DFT results

When Ce4AuPdCu2 [Pmmm] is calculated with PET-OMat-S (machine-learned potential), the Voigt–Reuss–Hill shear modulus is 23.16 GPa and the polycrystalline Young's modulus (Hill) is 62.03 GPa.
When trigonal InN₃Sc₂ [P-3m1] (+1.2% biaxial strain in the (0001) plane) is calculated with PET-MAD-S 1.6 (machine-learned potential) (remark: without LO-TO splitting), the highest optical phonon frequency at Γ is 635 cm^-1.
We ran PBE+D3 on rhombohedral AsClMg₂ [R3m] (-1.5% biaxial strain in the (0001) plane) and found that its E(ε) − E(0) is 2.976 meV per atom and its average in-plane normal stress (+ tensile, − compressive) is -1.258 GPa.
We ran GGA-PBEsol on rhombohedral Al₂O₃ [R-3] (-0.8% biaxial strain in the (0001) plane) and found that its unit-cell parameter a is 4.794 Å, its cell length c is 13.54 Å, its mass density is 3.770 g/cm³, its average distance from each atom to its closest neighbor is 1.852 Å, its shortest center-to-vertex distance in the O coordination polyhedron is 1.836 Å and its distance from oxygen to the furthest atom in its first coordination sphere is 2.010 Å. In experiments on unstrained Al2O3 (phase not stated), the density is 3.98 g/cm³ (single crystal, whisker).